Calculated properties

Sc2SbTe (Pmmn) by optB88-vdW => N(E) within ~0.2 eV of E_F 0.515 states/eV per atom
IrPt2PdSi4 (Pm), -1% biaxial strain in the (010) plane by DFT-LDA => N(E) within ~0.2 eV of E_F 0.226 states/eV per atom, elastic strain energy 1.938 meV atom⁻¹, direction-averaged in-plane stress σ_ip (positive for tension) -2.412 GPa
AlFeNi2C (P4/mmm, tetragonal) by r²SCAN => N(E) within ~0.2 eV of E_F 0.397 states/eV per atom, spin polarization near E_F 20.11 %, largest atomic spin magnetic moment 1.985 Bohr magnetons
PtTe (R-3m, rhombohedral), +2.25% shear strain between [11-20] and [1-100] by TASK => N(E) within ~0.2 eV of E_F 0.413 states/eV per atom, avg. Fermi velocity v_F 8.845 10⁵ m/s
Al5Pt4Mn (P4/mmm, tetragonal) by r²SCAN => N(E) within ~0.2 eV of E_F 0.455 states/eV per atom, spin polarization near E_F 4.45 %, largest atomic spin magnetic moment 2.706 Bohr magnetons
Y2TiNb3Ge4 (C222, orthorhombic) by GGA-PBEsol (remark: doubtful: the k-mesh, or the interpolation on it, may be too coarse) => N(E) within ~0.2 eV of E_F 0.398 states/eV per atom
AgSn (R-3m, rhombohedral) by r²SCAN => N(E) within ~0.2 eV of E_F 0.318 states/eV per atom, avg. Fermi velocity v_F 13.16 10⁵ m/s, energy relative to the CsCl-type phase -81.61 meV atom⁻¹
Au2AgSn (R3m, rhombohedral) by BEEF-vdW => N(E) within ~0.2 eV of E_F 0.324 states/eV per atom
RhAgCu5Al (Pmm2), +2.25% shear strain between [010] and [001] by N12 => N(E) within ~0.2 eV of E_F 0.388 states/eV per atom
Ta5Rh (Cmmm), +1% uniaxial strain along [100] by HSE03 => N(E) within ~0.2 eV of E_F 0.596 states/eV per atom, elastic strain energy 0.998 meV atom⁻¹, longitudinal stress in uniaxial tension (+) or compression (−) 1.572 GPa
BaPt3Cu2 (P6/mmm, hexagonal), -1.2% uniaxial strain along [0001] by r²SCAN => N(E) within ~0.2 eV of E_F 0.500 states/eV per atom, elastic strain energy 1.675 meV atom⁻¹, longitudinal stress in uniaxial tension (+) or compression (−) -2.061 GPa
Hf3WCo2Ge3 (Amm2, orthorhombic), on the lattice of Ti3WCo2Ge3 by HISS => N(E) within ~0.2 eV of E_F 0.263 states/eV per atom
Ca2Ni4AgP3 (P-4m2, tetragonal) by r2SCAN+rVV10 (remark: doubtful) => N(E) within ~0.2 eV of E_F 0.480 states/eV per atom
Sc2Pb3Ge (Pm, monoclinic) by MGGAC => N(E) within ~0.2 eV of E_F 0.474 states/eV per atom
Ti2W5 (C2/m, monoclinic), +0.8% uniaxial strain along [010] by GGA-PBEsol => N(E) within ~0.2 eV of E_F 0.789 states/eV per atom, elastic strain energy 0.875 meV atom⁻¹, longitudinal stress in uniaxial tension (+) or compression (−) 2.429 GPa
Sr2IrPt3Al4 (P-4m2, tetragonal) by r2SCAN+SOC => N(E) within ~0.2 eV of E_F 0.390 states/eV per atom